CaScCu₂Ga₂ [P3̄m1, no. 164], neutral Ga_Sc center, 36 atoms/cell by GGA-PBEsol → density of states within about 0.4 eV of the Fermi level 0.447 states/eV per atom
Mg6Ga5N [R-3c], neutral Ga-on-Mg antisite, 24-atom cell by r²SCAN+SOC → density of states within about 0.4 eV of the Fermi level 0.270 states/eV per atom
Sc₄Pt₂NiZn [R3̄m, no. 166], Zr_Sc center (14-fold site), 1 in every 16 substituted by r²SCAN+SOC → density of states within about 0.4 eV of the Fermi level 0.629 states/eV per atom
FePtNi₂ [Pm, no. 6] by r²SCAN+rVV10 → density of states within about 0.4 eV of the Fermi level 0.765 states/eV per atom, spin polarisation near the Fermi level -59.82 %, largest spin moment on one atom 3.261 μB
MnS₂, atomically thin sheet by GGA-PBEsol (remark: doubtful: the moment doesn't fit the electron count, so bands are partly filled on this k-mesh) → density of states within about 0.4 eV of the Fermi level 0.402 states/eV per atom, spin polarisation near the Fermi level -27.07 %, largest spin moment on one atom 2.608 μB
Sc₆FeZn₅ [C2/m, no. 12], Y_Sc center (next to 1 Fe, 6 Sc and 7 Zn), 1 in every 12 substituted by HSE → density of states within about 0.4 eV of the Fermi level 0.470 states/eV per atom
Pt₅Ni₃Cu₈ [C2/m, no. 12], Pd_Pt center (site 1 of 3), 1 in every 15 substituted by r²SCAN → density of states within about 0.4 eV of the Fermi level 0.715 states/eV per atom
Sr₅Ge₃ [I4/mcm, no. 140], La_Sr center (4-fold site), La doping level: 5% by GGA-PBEsol (remark: doubtful: the average over energy may be far from the value at the Fermi level itself, and can even change the other way) → density of states within about 0.4 eV of the Fermi level 0.427 states/eV per atom
Ni14GaAl [P4/mmm], neutral Ni vacancy (site 5 of 5), 32-atom cell by r²SCAN → density of states within about 0.4 eV of the Fermi level 0.955 states/eV per atom, spin polarisation near the Fermi level -63.63 %, net spin moment of the cell 15.9 μB, largest spin moment on one atom 0.899 μB
Hf₄Co₇Ge₆ [Im3̄m, no. 229], vanadium replacing Co (6-fold site), 1 in every 14 substituted by r²SCAN → density of states within about 0.4 eV of the Fermi level 0.473 states/eV per atom
Ta₂GaC MAX phase, Cr_Ta center, 1 in every 16 substituted by v2-sregTM → density of states within about 0.4 eV of the Fermi level 0.387 states/eV per atom
MgHf4InC2 [P-6m2] by r²SCAN+SOC → density of states within about 0.4 eV of the Fermi level 0.420 states/eV per atom